DFT results

Q: What does HSE06-D3(BJ)//r2SCAN+rVV10 give for the reaction Hf* + 4 F* + SiCl4(g) → Hf vacancy + HfF3Cl(g) + SiFCl3(g) at a top Hf atom (originally bonded to 5 F and 1 O) on amorphous HfO2 with 6.7 F per nm² (1.19 nm² cell) (remark: r2SCAN+rVV10 missed its lab check on which materials etch; one patch of a glass that a learned potential made; the surface is metastable, as it has a lower form)?
A: The overall ΔE per removed atom is 3.67 eV.

Q: What does ωB97M-V//r2SCAN+rVV10 give for the etch reaction CdF2(s) + Hhfac(g) → CdF(hfac)(g) + HF(g) of CdF2 bulk [Fm-3m] (remark: only r2SCAN+rVV10 has a lab check's verdict)?
A: The overall ΔE per removed atom is 2.70 eV.

Q: What does ωB97M-V//r2SCAN+rVV10 give for the reaction Hf* + 4 F* + 2 pyridine(g) → Hf vacancy + HfF4(py)2(g) (py = pyridine) at a top Hf atom (originally bonded to 6 F) on HfF4(100) surface (1.52 nm² cell) (remark: not checked against measurements)?
A: The overall ΔE per removed atom is 1.40 eV.

Task: estimate the RPBE//r2SCAN+rVV10 result for the reaction Sn* + 4 F* + HCl(g) → Sn vacancy + SnF3Cl(g) + HF(g) at a top Sn atom (originally bonded to 5 O and 1 F) on fluorinated rutile SnO2(110), with 9.3 F per nm² (1.29 nm² cell) (remark: r2SCAN+rVV10 missed its lab check on which materials etch; sensitive to the slab's thickness).
Answer: overall ΔE per removed atom 2.28 eV

Task: estimate the HSE06-D3(BJ)//r2SCAN+rVV10 result for the etch reaction GaF3(s) + 2 PMe3(g) → GaF3(PMe3)2(g) of GaF3 bulk [R-3c] (remark: only r2SCAN+rVV10 has a lab check's verdict).
Answer: overall ΔE per removed atom 0.03 eV

Task: estimate the ωB97M-V//r2SCAN+rVV10 result for the reaction Zr* + 4 F* + Hhfac(g) → Zr vacancy + ZrF3(hfac)(g) + HF(g) at a top Zr atom (originally bonded to 6 F) on β-ZrF4(-111) (1.80 nm² cell) (remark: r2SCAN+rVV10 missed its lab check on which materials etch).
Answer: overall ΔE per removed atom 2.62 eV

Task: estimate the RPBE//r2SCAN+rVV10 result for the reaction Al* + 3 F* + 2 H2(g) → Al vacancy + AlH2F(g) + 2 HF(g) at a top Al atom (originally bonded to 3 F and 3 O) on surface-fluorinated α-Al2O3(0001), 10.2 F nm⁻² (in a rebuilt form of the surface, 1.37 nm² cell) (remark: r2SCAN+rVV10 missed its lab check on which materials etch; the starting site has a lower form; the surface has many rebuilt forms, and lower ones may exist).
Answer: overall ΔE per removed atom 5.93 eV

Task: estimate the HSE06-D3(BJ)//r2SCAN+rVV10 result for the reaction Zr* + 4 F* + 2 SiH4(g) → Zr vacancy + ZrH2F2(g) + 2 SiH3F(g) at a top Zr atom (originally bonded to already come out onto the surface, 6.4 Å from its site, and has 6 F) on fluorinated m-ZrO2(-111) with 18.0 F/nm² (in a rebuilt form of the surface, 1.33 nm² cell) (remark: r2SCAN+rVV10 missed its lab check on which materials etch; the surface has many rebuilt forms, and lower ones may exist; the surface is metastable, as it has a lower form).
Answer: overall ΔE per removed atom 4.72 eV

Task: estimate the r2SCAN+rVV10 result for the etch reaction SnF4(s) + CH4(g) → SnF3(CH3)(g) + HF(g) of SnF4 bulk [I4/mmm].
Answer: overall ΔE per removed atom 2.44 eV

Task: estimate the r2SCAN+rVV10 result for the etch reaction Mo(s) + 3 Hacac(g) → Mo(acac)3(g) + 1.5 H2(g) of bulk Mo [Im-3m].
Answer: overall ΔE per removed atom -0.93 eV

Q: What does r2SCAN+rVV10 give for the reaction Mg* + 2 Cl* + THF(g) → Mg vacancy + MgCl2(THF)(g) at a top Mg atom (originally bonded to 5 Cl) on MgCl2(10-14) surface (1.56 nm² cell) (remark: not checked against measurements)?
A: The overall ΔE per removed atom is 2.03 eV.

Task: estimate the r2SCAN+rVV10 result for the reaction La* + 3 F* + Hhfac(g) → La vacancy + LaF2(hfac)(g) + HF(g) at a top La atom (originally bonded to 9 F) on LaF3(0001) surface (1.33 nm² cell) (remark: this method missed its lab check on which materials etch).
Answer: overall ΔE per removed atom 5.79 eV

Task: estimate the r2SCAN+rVV10 result for the reaction Co* + 2 Cl* + HNMe2(g) → Co vacancy + CoCl(NMe2)(g) + HCl(g) at a top Co atom (originally bonded to 5 Cl) on CoCl2(10-14) surface (1.49 nm² cell) (remark: this method missed its lab check on which materials etch).
Answer: overall ΔE per removed atom 3.69 eV

Q: What does rev-vdW-DF2//r2SCAN+rVV10 give for the reaction Al* + 3 F* + 2 HBr(g) → Al vacancy + AlFBr2(g) + 2 HF(g) at a top Al atom (originally bonded to 4 F and 2 O) on amorphous AlOF (in a rebuilt form of the surface, 1.39 nm² cell) (remark: r2SCAN+rVV10 missed its lab check on which materials etch; one site of one small amorphous model)?
A: The overall ΔE per removed atom is 5.16 eV.

Task: estimate the ωB97M-V//r2SCAN+rVV10 result for the reaction Zr* + 4 F* + C2H6(g) → Zr vacancy + ZrF3(C2H5)(g) + HF(g) at a top Zr atom (originally bonded to already come out onto the surface, 6.4 Å from its site, and has 6 F) on fluorinated m-ZrO2(-111) with 18.0 F/nm² (in a rebuilt form of the surface, 1.33 nm² cell) (remark: r2SCAN+rVV10 missed its lab check on which materials etch; the surface has many rebuilt forms, and lower ones may exist; the surface is metastable, as it has a lower form).
Answer: overall ΔE per removed atom 4.95 eV

Q: What does rev-vdW-DF2//r2SCAN+rVV10 give for the reaction Zn* + 2 F* + 2 SiBr4(g) → Zn vacancy + ZnBr2(g) + 2 SiFBr3(g) at a top Zn atom (originally bonded to 5 F) on ZnF2(110) surface (1.65 nm² cell) (remark: r2SCAN+rVV10 missed its lab check on which materials etch)?
A: The overall ΔE per removed atom is 0.60 eV.